Simulation summary

Al (aluminum) [I4/mmm], substitutional Ir impurity (Ir(Al)), doped with 1.56% iridium / DFT-PBEsol / a-axis length: 2.826 angstrom / c lattice constant: 4.012 angstrom / mean distance between the dopant and its 12 nearest neighbours: 2.762 angstrom / per-atom volume change ΔV/V_0: -0.940 %
Ag15Pt20Zn [Cm] / DFT-r2SCAN / a-axis length: 9.333 angstrom / unit-cell edge length b: 8.351 angstrom / c lattice constant: 14.91 angstrom
FeLa2BaS5 [I4/mcm], Sb on the Fe site (Sb(Fe)), 1 out of 4 / DFT-r2SCAN / a-axis length: 8.040 angstrom / c lattice constant: 13.83 angstrom / mean distance between the dopant and its 4 nearest neighbours: 2.510 angstrom / per-atom volume change ΔV/V_0: 2.978 %
B20 cobalt monosilicide, Cu on the Si site (Cu(Si)), 1 out of 16 / DFT-r2SCAN / a-axis length: 4.397 angstrom / mean distance between the dopant and its 13 nearest neighbours: 2.544 angstrom / per-atom volume change ΔV/V_0: 0.994 %
Mg3Ir2CdSi2 [Cm] / DFT-r2SCAN / a-axis length: 7.219 angstrom / unit-cell edge length b: 4.176 angstrom / c lattice constant: 8.896 angstrom / crystallographic density D_x: 7.750 g cm⁻³ / mean NN distance: 2.601 angstrom / mean separation ⟨d⟩ between cadmium and its 11 closest neighbors: 2.891 angstrom
2H delafossite copper aluminum oxide, Pt on the Al site (Pt(Al)), doped with 25% platinum / DFT-r2SCAN / a-axis length: 2.881 angstrom / c lattice constant: 11.65 angstrom / mean distance between the dopant and its 6 nearest neighbours: 2.281 angstrom / per-atom volume change ΔV/V_0: 5.496 %
Cu2AgSrSb2 [P-3m1], Ga on the Sb site (Ga(Sb)), 1 out of 8 / DFT-r2SCAN / a-axis length: 4.416 angstrom / c lattice constant: 7.726 angstrom / mean distance between the dopant and its 10 nearest neighbours: 2.925 angstrom / per-atom volume change ΔV/V_0: -1.823 %
wolframite-type NiMoO4 [P2/c], Al substituting for Ni, 1 in 4 / DFT-r2SCAN (remark: not the ground state) / a-axis length: 4.533 angstrom / unit-cell edge length b: 5.603 angstrom / c lattice constant: 4.866 angstrom / mean distance between the dopant and its 6 nearest neighbours: 1.927 angstrom / per-atom volume change ΔV/V_0: -1.797 %
ZrScP2 [R-3m] / DFT-r2SCAN / a-axis length: 3.740 angstrom / c lattice constant: 18.41 angstrom
Mn (manganese) [I-43m] / DFT-r2SCAN (remark: doubtful) / a-axis length: 9.401 angstrom; vs experimental value: a = 8.89 Å (A12, 293 K)
rocksalt plutonium monoselenide, Ta on the Pu site (Ta(Pu)), 1 out of 16 / DFT-PBEsol / a-axis length: 5.730 angstrom / mean distance between the dopant and its 6 nearest neighbours: 2.753 angstrom / per-atom volume change ΔV/V_0: -1.984 %
Bi2SrO6 [P-31m], Ru on the Bi site (Ru(Bi)), doped with 12.5% ruthenium / DFT-HSE06 / a-axis length: 5.497 angstrom / c lattice constant: 5.388 angstrom / mean distance between the dopant and its 6 nearest neighbours: 1.943 angstrom / per-atom volume change ΔV/V_0: -1.669 %
Ni2PdCa [R-3m] / DFT-r2SCAN / a-axis length: 5.020 angstrom / c lattice constant: 25.67 angstrom
Al2Ga3InN6 [Pmm2], O on the N site (O(N)) (site 4 of 4), doped with 4.17% oxygen / DFT-r2SCAN / a-axis length: 3.205 angstrom / unit-cell edge length b: 9.700 angstrom / c lattice constant: 4.534 angstrom / mean distance between the dopant and its 4 nearest neighbours: 2.016 angstrom / per-atom volume change ΔV/V_0: 0.767 %
ordered Ga0.25Al0.75As0.5Sb0.5 [P-4m2] / DFT-r2SCAN / a-axis length: 4.193 angstrom / c lattice constant: 11.78 angstrom
CuAu [Pmma] / DFT-r2SCAN / a-axis length: 4.524 angstrom / unit-cell edge length b: 2.798 angstrom / c lattice constant: 4.595 angstrom
AgScSe2 [R3m] / DFT-r2SCAN / a-axis length: 3.924 angstrom / c lattice constant: 21.40 angstrom
Ga2Ir4ScMg [P4/mmm] / DFT-r2SCAN / a-axis length: 4.340 angstrom / c lattice constant: 6.166 angstrom
PtLi8O6 [R-3], N on the O site (N(O)), doped with 16.7% nitrogen / DFT-HSE06 / a-axis length: 5.432 angstrom / c lattice constant: 14.93 angstrom / mean distance between the dopant and its 7 nearest neighbours: 2.087 angstrom / per-atom volume change ΔV/V_0: 2.266 %
ordered HgS0.5Te0.5 [I-42d], Br on the S site (Br(S)), 1 out of 8 / DFT-r2SCAN / a-axis length: 6.304 angstrom / c lattice constant: 12.62 angstrom / mean distance between the dopant and its 4 nearest neighbours: 3.039 angstrom / per-atom volume change ΔV/V_0: 2.953 %
Zr2PdNi3In2 [P-4m2], Ti substituting for Zr, 1 in 8 / DFT-r2SCAN / a-axis length: 4.462 angstrom / c lattice constant: 6.382 angstrom / mean distance between the dopant and its 14 nearest neighbours: 2.864 angstrom / per-atom volume change ΔV/V_0: -1.056 %
ordered Sn0.125Si0.875C [Fmm2], Ge on the Si site (Ge(Si)) (site 1 of 3), 1 out of 14 / DFT-r2SCAN / a-axis length: 6.295 angstrom / unit-cell edge length b: 12.61 angstrom / c lattice constant: 8.897 angstrom / mean distance between the dopant and its 4 nearest neighbours: 1.968 angstrom / per-atom volume change ΔV/V_0: 0.926 %
Cd3ZnS3Se [Amm2], Au substituting for Cd (next to 2 S and 2 Se), 1 in 12 / DFT-r2SCAN / a-axis length: 4.093 angstrom / unit-cell edge length b: 8.273 angstrom / c lattice constant: 11.51 angstrom / mean distance between the dopant and its 4 nearest neighbours: 2.540 angstrom / per-atom volume change ΔV/V_0: -1.121 %
Sn5Cu4Au2Pd [P3m1] / DFT-r2SCAN / a-axis length: 4.162 angstrom / c lattice constant: 15.47 angstrom